{"formula": "monoclinic ordered Sn₀.₂₅Si₀.₇₅O₂", "sg": "No. 10", "case": "+0.75% strain applied along the [001] axis", "xc": "vdW-DF", "theoretical E_gap [eV]": 2.98}
{"formula": "InScMn2O6", "sg": "P-3m1", "case": "no spin", "xc": "DFT (r2SCAN)", "remark": "doubtful: it includes the strain energy of another functional's geometry", "energy referenced to the solution from a ferromagnetic initial guess [meV per Mn atom]": 2207}